DFT results

With HSE06 on r2SCAN geometries, we obtain for a Ga atom (neighbours O at 1.87, 1.90 and 1.92 Å; H at 1.53 Å; nearest metal Ga at 2.96 Å; 1.53 Å from the defect) at an O vacancy holding one H (charge -1; as H on metal; the missing O was bonded to 3 Ga; nearest metals Ga at 1.9 Å, Ga at 2.4 Å, Ga at 2.5 Å, Ga at 2.7 Å and Zn at 3.4 Å) in InGaZnO4 (amorphous, quench rate = 3 K/ps) (remark: such values missed their lab check; a learned potential made the glass; it may ionize in a larger cell; metals trap two of the electrons, and in HSE06 such forms are almost never as stable as charge +1) a ⁷¹Ga quadrupolar coupling constant C_Q of -31.4 MHz and an asymmetry parameter of the nuclear quadrupole interaction of 0.14.